Relaxed structures from a DFT study of Cr on Ga's site at the perfect screw dislocation in GaAs (F-43m)

They can include metastable forms and reference structures, such as a clean host or a free molecule. Learned potentials proposed many of the starting structures, and made any amorphous part.

The defect in the dipole's cell (As288CrGa287, net moment 3 μB), relaxed in r2SCAN:
576
Lattice="21.2493 -19.6576 2.0034 20.655 19.6576 -2.0062 0 0 16.0337" pbc="T T T"
Ga 30.11 10.241 -0.978
As 27.779 9.48 -0.765
Ga 13.841 6.889 -0.674
As 13.844 9.343 -0.742
As 25.46 6.23 -0.597
Ga 16.157 10.179 -0.596
Ga 23.125 10.263 -0.574
As 16.153 12.634 -0.559
Ga 25.431 13.561 -0.597
As 18.513 6.126 -0.506
Ga 20.824 6.967 -0.494
As 20.812 9.423 -0.533
As 23.115 12.72 -0.51
Ga 18.462 13.476 -0.474
Ga 18.544 3.673 -0.361
As 18.438 15.93 -0.326
Ga 20.738 16.784 -0.297
Ga 16.436 0.382 -0.042
Ga 23.293 0.447 -0.037
Ga 40.726 0.402 0.024
As 20.659 19.233 -0.032
Ga 5.789 0.483 0.112
Ga 29.954 0.57 0.275
As 25.694 -3.657 0.404
Ga 14.128 -2.952 0.384
As 5.688 2.922 0.385
Ga 35.975 3.61 0.427
Ga 27.984 -2.765 0.515
As 33.665 2.737 0.598
Ga 8.004 3.694 0.622
As 11.858 -3.879 0.693
As 8.009 6.16 0.737
As 30.403 -6.949 0.847
Ga 11.815 -6.293 0.771
Ga 31.293 6.966 0.896
As 10.335 9.399 0.989
As 31.296 9.422 0.977
As 9.463 -6.962 1.116
Ga 10.33 6.938 1.067
Ga 32.708 -6.144 1.206
As 28.948 6.279 1.201
Ga 12.666 10.174 1.214
As 32.689 -3.659 1.302
As 12.73 2.785 1.333
Ga 28.94 3.863 1.265
Ga 26.617 10.284 1.286
As 26.658 2.924 1.445
As 15.019 6.092 1.376
Ga 24.305 6.999 1.437
As 17.325 9.38 1.425
As 24.298 9.456 1.415
As 26.617 12.745 1.36
Ga 14.979 13.451 1.43
Ga 7.042 -2.766 1.526
Ga 15.034 3.634 1.522
As 21.993 6.158 1.518
Ga 17.334 6.924 1.474
Ga 19.638 10.219 1.473
As 19.625 12.674 1.525
Ga 21.935 13.516 1.519
As 4.74 -3.637 1.583
Ga 35.023 -2.924 1.586
As 10.716 -0.566 1.661
As 19.716 2.853 1.678
Ga 22.02 3.701 1.655
As 21.898 15.968 1.679
As 34.875 -0.479 1.905
Ga 12.95 0.37 1.92
As 17.516 -0.45 2.027
As 24.483 -0.372 2.005
Ga 2.282 0.439 2.003
Ga 19.811 0.406 1.972
Ga 37.205 0.375 2.005
Cr 26.756 0.531 2.04
As 6.958 -0.331 2.096
As 20.004 -16.806 2.291
Ga 22.307 -15.953 2.307
As 22.219 -3.681 2.3
Ga 17.577 -2.901 2.278
As 22.282 -13.5 2.445
As 19.929 -6.983 2.446
As 15.275 -3.748 2.405
Ga 24.527 -2.818 2.355
As 37.162 2.815 2.384
Ga 4.533 3.729 2.408
Ga 17.623 -12.742 2.49
Ga 24.594 -12.664 2.52
As 17.62 -10.283 2.542
Ga 19.935 -9.441 2.494
Ga 15.284 -6.202 2.54
Ga 22.241 -6.138 2.453
As 15.306 -13.583 2.587
As 24.592 -10.207 2.551
As 26.909 -6.911 2.617
As 29.258 -3.639 2.637
Ga 10.615 -2.912 2.613
Ga 26.905 -9.365 2.686
As 9.177 3.012 2.724
Ga 32.452 3.627 2.733
Ga 12.97 -9.471 2.757
As 12.973 -7.022 2.772
Ga 29.241 -6.107 2.794
As 32.468 6.096 2.828
Ga 29.952 0.585 2.888
Ga 30.112 10.249 3.034
Ga 9.077 0.608 3.069
As 11.524 6.107 3.14
As 33.917 -7.032 3.204
Ga 8.291 -6.097 3.186
As 30.095 2.999 3.228
Ga 11.526 3.64 3.232
Ga 13.842 6.918 3.338
Ga 27.783 7.009 3.264
As 13.831 9.379 3.27
As 27.783 9.466 3.263
As 8.316 -3.627 3.361
Ga 31.55 -2.915 3.367
As 25.478 6.159 3.422
Ga 16.152 10.191 3.412
Ga 23.122 10.254 3.435
As 16.142 12.648 3.449
Ga 25.427 13.551 3.405
Ga 25.506 3.688 3.503
As 18.506 6.114 3.501
Ga 20.818 6.958 3.512
As 20.809 9.414 3.474
As 23.113 12.709 3.496
Ga 18.454 13.485 3.536
As 36.217 -3.752 3.569
Ga 3.544 -2.832 3.647
As 16.222 2.811 3.585
Ga 18.533 3.658 3.646
Ga 38.518 -2.904 3.695
As 23.192 2.879 3.674
As 18.423 15.941 3.686
Ga 20.725 16.792 3.716
As 38.448 -0.453 3.945
As 27.87 -0.506 3.952
As 3.385 -0.394 3.99
As 20.984 -0.426 3.994
Ga 16.273 0.373 3.969
Ga 23.273 0.426 3.958
Ga 40.742 0.403 3.999
As 20.632 19.24 3.992
As 13.944 -0.481 4.071
Ga 5.654 0.439 4.076
Ga 33.866 0.37 4.051
As 23.478 -16.771 4.287
Ga 18.82 -16 4.326
As 18.743 -3.726 4.297
Ga 21.044 -2.874 4.269
As 31.621 -0.565 4.31
Ga 18.764 -6.18 4.443
As 25.709 -3.659 4.418
Ga 14.082 -2.925 4.39
As 5.709 2.907 4.396
As 18.797 -13.543 4.473
As 25.76 -13.475 4.53
Ga 21.11 -12.7 4.458
As 21.102 -10.243 4.5
Ga 23.417 -9.406 4.539
As 16.455 -7.022 4.529
As 23.409 -6.949 4.483
Ga 35.972 3.632 4.451
Ga 14.138 -12.766 4.638
Ga 16.456 -9.477 4.564
Ga 25.723 -6.113 4.579
Ga 28.046 -2.877 4.561
As 33.664 2.786 4.635
Ga 28.075 -12.658 4.703
As 14.143 -10.313 4.709
As 28.076 -10.206 4.713
As 11.747 -3.661 4.679
Ga 7.998 3.831 4.683
Ga 11.761 -6.145 4.772
As 7.988 6.253 4.762
Ga 30.403 -9.429 4.943
As 30.411 -6.975 4.865
Ga 31.278 6.935 4.899
As 10.339 9.409 5.002
As 31.287 9.398 4.979
As 9.452 -6.945 5.133
Ga 10.334 6.952 5.075
Ga 32.761 -6.298 5.205
As 28.959 6.155 5.227
As 32.803 -3.881 5.281
Ga 28.949 3.686 5.338
Ga 12.665 10.182 5.257
Ga 26.604 10.289 5.291
As 12.722 2.735 5.371
As 15.013 6.074 5.38
Ga 24.304 6.975 5.436
As 17.323 9.376 5.428
As 24.296 9.437 5.416
As 26.6 12.741 5.371
Ga 7.061 -2.809 5.5
Ga 15.031 3.609 5.537
As 21.99 6.153 5.523
Ga 17.329 6.917 5.481
Ga 19.637 10.218 5.477
As 19.628 12.675 5.527
Ga 14.979 13.448 5.454
Ga 21.941 13.52 5.523
As 4.746 -3.654 5.583
Ga 35.071 -2.955 5.59
As 26.641 2.888 5.554
Ga 9.042 0.554 5.676
As 19.716 2.85 5.68
Ga 22.021 3.698 5.657
As 21.91 15.976 5.679
As 35.121 -0.504 5.925
Ga 19.797 0.401 5.944
Ga 26.737 0.446 5.89
As 17.512 -0.46 5.97
As 6.833 -0.389 6.026
As 24.43 -0.394 6.004
Ga 2.274 0.439 6.049
Ga 37.366 0.376 6.012
Ga 12.856 0.329 6.134
As 20.003 -16.809 6.293
Ga 22.306 -15.961 6.31
As 22.21 -3.688 6.312
Ga 17.566 -2.908 6.272
As 15.266 -3.76 6.385
Ga 24.516 -2.836 6.355
As 37.187 2.811 6.383
Ga 4.529 3.728 6.39
As 22.283 -13.506 6.451
Ga 17.625 -12.735 6.502
Ga 24.595 -12.667 6.529
Ga 19.934 -9.44 6.506
As 19.926 -6.984 6.459
Ga 15.278 -6.214 6.534
Ga 22.238 -6.142 6.464
As 15.311 -13.569 6.608
As 17.621 -10.278 6.556
As 24.586 -10.214 6.559
As 26.899 -6.943 6.623
Ga 12.959 -9.483 6.73
Ga 26.905 -9.397 6.69
As 12.96 -7.028 6.719
As 29.246 -3.705 6.661
As 9.172 2.868 6.657
Ga 29.226 -6.153 6.815
Ga 10.612 -3.014 6.826
Ga 32.425 3.641 6.778
As 32.456 6.106 6.845
As 31.634 -0.598 6.91
Ga 30.106 10.233 7.039
As 10.701 -0.589 7.085
As 11.508 6.101 7.145
Ga 8.269 -6.107 7.206
Ga 31.578 -3.023 7.179
Ga 11.481 3.639 7.208
Ga 27.772 7.017 7.238
As 33.912 -7.022 7.274
As 30.118 2.866 7.326
Ga 13.84 6.888 7.343
As 13.843 9.343 7.276
As 27.776 9.464 7.253
As 8.273 -3.65 7.401
As 25.469 6.17 7.434
Ga 16.156 10.179 7.421
Ga 23.127 10.256 7.435
Ga 25.43 13.559 7.419
As 18.513 6.124 7.508
Ga 20.824 6.964 7.52
As 20.812 9.42 7.481
As 16.152 12.635 7.458
As 23.115 12.715 7.503
Ga 18.461 13.477 7.543
As 36.212 -3.757 7.607
Ga 3.559 -2.824 7.648
As 16.245 2.817 7.6
Ga 25.484 3.712 7.568
Ga 38.51 -2.906 7.719
As 23.176 2.883 7.686
Ga 18.545 3.67 7.652
As 18.436 15.931 7.691
Ga 20.736 16.787 7.719
Ga 33.792 0.326 7.855
As 38.441 -0.459 8.014
As 3.483 -0.381 8.003
As 20.932 -0.422 7.997
As 27.785 -0.4 7.993
Ga 16.436 0.381 7.97
Ga 23.225 0.434 7.951
Ga 40.724 0.403 8.039
As 20.656 19.235 7.984
As 14.193 -0.504 8.056
Ga 5.788 0.483 8.129
As 23.471 -16.768 8.299
Ga 18.831 -15.99 8.334
As 18.724 -3.722 8.302
Ga 21.026 -2.871 8.273
Ga 29.991 0.554 8.322
As 25.698 -3.664 8.421
Ga 14.126 -2.954 8.399
As 5.688 2.922 8.403
Ga 35.975 3.608 8.443
As 18.805 -13.538 8.479
As 25.762 -13.475 8.542
Ga 21.115 -12.698 8.464
As 21.106 -10.243 8.508
Ga 23.419 -9.405 8.548
As 16.439 -7.015 8.539
As 23.41 -6.951 8.492
Ga 18.751 -6.177 8.451
Ga 28.01 -2.818 8.524
Ga 16.445 -9.472 8.574
Ga 25.725 -6.117 8.584
As 33.667 2.733 8.613
Ga 8.004 3.693 8.64
Ga 14.127 -12.748 8.651
Ga 28.071 -12.637 8.749
As 14.123 -10.284 8.719
As 28.076 -10.189 8.741
As 11.856 -3.882 8.709
Ga 11.812 -6.297 8.788
As 8.01 6.159 8.756
As 30.409 -6.966 8.883
Ga 31.285 6.957 8.915
Ga 30.412 -9.426 8.964
As 10.336 9.397 9.016
As 31.291 9.414 8.994
As 9.461 -6.969 9.133
Ga 10.33 6.936 9.089
Ga 32.714 -6.153 9.226
As 28.939 6.255 9.223
Ga 12.667 10.172 9.234
As 32.701 -3.668 9.324
As 12.731 2.783 9.35
Ga 28.947 3.833 9.298
Ga 26.616 10.282 9.3
As 15.02 6.091 9.392
Ga 24.304 6.997 9.444
As 17.325 9.379 9.441
As 24.297 9.454 9.425
As 26.617 12.743 9.375
Ga 7.042 -2.767 9.543
Ga 15.035 3.632 9.538
As 21.992 6.157 9.533
Ga 17.335 6.922 9.49
Ga 19.638 10.218 9.487
As 19.625 12.674 9.54
Ga 14.98 13.45 9.45
Ga 21.934 13.517 9.531
As 4.74 -3.639 9.599
Ga 35.032 -2.926 9.605
As 26.66 2.904 9.571
As 10.718 -0.567 9.679
As 19.712 2.851 9.694
Ga 22.014 3.701 9.673
As 21.898 15.969 9.693
As 34.883 -0.481 9.919
Ga 12.954 0.369 9.937
Ga 26.604 0.439 9.931
As 17.505 -0.453 10.043
As 24.339 -0.398 10.009
Ga 2.28 0.44 10.02
Ga 19.795 0.405 9.991
Ga 37.21 0.375 10.02
As 6.959 -0.332 10.112
As 20.003 -16.805 10.306
Ga 22.307 -15.953 10.323
As 22.197 -3.693 10.312
Ga 17.573 -2.904 10.295
As 15.272 -3.751 10.422
Ga 24.497 -2.838 10.355
As 37.165 2.816 10.4
Ga 4.532 3.731 10.424
As 22.282 -13.499 10.462
Ga 17.622 -12.744 10.507
Ga 24.594 -12.663 10.537
Ga 19.931 -9.445 10.511
As 19.921 -6.989 10.462
Ga 22.231 -6.145 10.468
As 15.306 -13.585 10.604
As 17.618 -10.285 10.559
As 24.592 -10.205 10.568
As 26.91 -6.908 10.635
Ga 15.281 -6.205 10.557
Ga 10.616 -2.913 10.629
Ga 26.905 -9.364 10.704
As 29.264 -3.63 10.655
As 9.178 3.011 10.742
Ga 12.966 -9.475 10.774
As 12.97 -7.026 10.789
Ga 29.239 -6.101 10.819
Ga 32.473 3.639 10.751
As 32.476 6.105 10.846
Ga 30.027 0.611 10.924
Ga 9.079 0.606 11.086
Ga 30.113 10.252 11.051
As 33.918 -7.034 11.226
Ga 8.291 -6.098 11.201
Ga 11.528 3.638 11.25
As 11.526 6.105 11.159
As 30.125 3.016 11.258
Ga 27.78 7.016 11.28
As 13.833 9.378 11.289
As 27.784 9.471 11.278
As 8.317 -3.628 11.377
Ga 31.563 -2.913 11.385
As 25.465 6.197 11.444
Ga 13.844 6.916 11.355
Ga 16.154 10.19 11.429
Ga 23.12 10.262 11.442
Ga 25.427 13.553 11.419
Ga 25.484 3.743 11.549
As 18.505 6.114 11.517
Ga 20.816 6.959 11.528
As 20.808 9.415 11.488
As 16.144 12.646 11.467
As 23.112 12.715 11.507
As 36.217 -3.753 11.591
As 16.222 2.811 11.603
Ga 18.455 13.485 11.553
Ga 38.518 -2.904 11.714
Ga 3.543 -2.831 11.662
As 23.184 2.892 11.696
Ga 18.532 3.657 11.664
As 18.424 15.94 11.704
Ga 20.726 16.791 11.733
As 27.914 -0.328 11.908
As 38.448 -0.452 11.964
As 3.385 -0.393 12.006
As 20.96 -0.422 12.019
Ga 16.277 0.373 11.992
Ga 23.234 0.444 11.99
Ga 40.742 0.403 12.017
As 20.632 19.24 12.01
As 13.947 -0.481 12.091
Ga 5.654 0.44 12.092
Ga 33.894 0.37 12.071
As 23.478 -16.77 12.303
Ga 18.822 -15.998 12.343
As 18.74 -3.725 12.315
Ga 21.039 -2.871 12.287
As 31.661 -0.567 12.33
As 25.692 -3.637 12.422
Ga 14.084 -2.925 12.409
As 5.709 2.908 12.412
As 18.799 -13.542 12.489
As 25.761 -13.473 12.548
Ga 21.111 -12.697 12.475
As 21.104 -10.24 12.517
As 16.454 -7.02 12.546
As 23.411 -6.941 12.498
Ga 18.763 -6.179 12.461
Ga 27.992 -2.762 12.488
Ga 35.981 3.635 12.468
Ga 16.457 -9.474 12.581
Ga 23.419 -9.399 12.556
Ga 25.725 -6.097 12.592
Ga 14.144 -12.761 12.654
Ga 28.075 -12.655 12.721
As 14.146 -10.309 12.727
As 28.076 -10.203 12.73
As 11.749 -3.659 12.696
As 33.677 2.787 12.652
Ga 7.998 3.832 12.699
Ga 11.762 -6.144 12.789
As 7.988 6.253 12.778
As 30.405 -6.959 12.891
Ga 31.283 6.945 12.915
Ga 30.399 -9.418 12.965
As 10.34 9.411 13.017
As 31.29 9.406 12.996
As 9.453 -6.942 13.15
Ga 10.335 6.953 13.091
Ga 32.76 -6.295 13.225
As 28.962 6.172 13.242
As 32.796 -3.88 13.308
Ga 12.666 10.184 13.274
Ga 26.605 10.298 13.305
As 12.724 2.734 13.388
Ga 28.952 3.707 13.354
As 15.015 6.073 13.398
Ga 24.289 7.017 13.447
As 17.325 9.376 13.446
As 24.289 9.468 13.431
As 26.601 12.748 13.386
Ga 7.062 -2.808 13.516
As 21.987 6.162 13.541
Ga 17.33 6.917 13.499
Ga 19.639 10.218 13.494
As 19.63 12.675 13.544
Ga 14.98 13.447 13.471
Ga 21.942 13.52 13.539
As 4.747 -3.652 13.598
Ga 35.067 -2.955 13.612
As 26.634 2.943 13.568
Ga 15.032 3.609 13.555
Ga 9.043 0.554 13.692
As 19.714 2.853 13.701
Ga 22.014 3.706 13.679
As 21.912 15.976 13.695
Ga 26.729 0.508 13.87
As 17.517 -0.457 13.998
As 35.128 -0.505 13.953
As 6.833 -0.388 14.042
As 24.437 -0.374 14.005
Ga 19.804 0.405 13.98
Ga 37.372 0.377 14.036
Ga 2.274 0.439 14.066
Ga 12.857 0.33 14.152
As 20.004 -16.807 14.311
Ga 22.307 -15.959 14.327
As 22.213 -3.679 14.328
Ga 17.57 -2.905 14.293
As 15.269 -3.757 14.404
Ga 24.515 -2.817 14.371
As 37.191 2.813 14.402
Ga 4.529 3.729 14.406
As 22.285 -13.504 14.468
Ga 17.629 -12.732 14.519
Ga 24.596 -12.663 14.546
Ga 19.937 -9.435 14.522
As 19.93 -6.979 14.476
Ga 22.241 -6.135 14.48
As 15.315 -13.565 14.624
As 17.624 -10.275 14.573
As 24.589 -10.208 14.576
As 26.898 -6.927 14.635
Ga 15.281 -6.211 14.552
As 29.205 -3.623 14.645
Ga 12.963 -9.478 14.747
Ga 26.907 -9.386 14.706
As 12.963 -7.024 14.736
As 9.172 2.868 14.673
Ga 29.21 -6.093 14.82
Ga 10.614 -3.012 14.843
Ga 32.433 3.646 14.79
As 31.631 -0.583 14.923
As 32.46 6.111 14.859
As 10.701 -0.588 15.102
Ga 8.27 -6.103 15.223
Ga 31.552 -3.008 15.192
Ga 11.481 3.639 15.224
As 11.509 6.101 15.159
As 33.912 -7.021 15.293
As 30.122 2.886 15.34
Ga 27.776 7.037 15.251
As 8.274 -3.647 15.417
As 36.21 -3.758 15.625
As 16.245 2.818 15.619
Ga 25.467 3.793 15.553
Ga 38.51 -2.907 15.737
Ga 3.561 -2.824 15.664
As 23.186 2.897 15.699
Ga 33.79 0.334 15.876
As 38.444 -0.46 16.036
As 3.484 -0.381 16.019
As 20.979 -0.408 16.027
As 27.713 -0.327 16.007
As 14.194 -0.502 16.077
As 23.471 -16.768 16.316
As 18.736 -3.713 16.322
Ga 21.041 -2.859 16.297
Ga 18.834 -15.988 16.353
As 18.807 -13.536 16.497
Ga 21.117 -12.696 16.481
As 21.108 -10.241 16.525
As 23.412 -6.947 16.508
Ga 18.758 -6.17 16.469
As 25.763 -13.473 16.558
Ga 16.449 -9.468 16.59
Ga 23.42 -9.402 16.566
As 16.445 -7.01 16.556
Ga 25.726 -6.111 16.601
Ga 14.131 -12.743 16.666
As 14.127 -10.28 16.735
Ga 28.071 -12.634 16.764
As 28.076 -10.185 16.754
Ga 30.409 -9.414 16.97
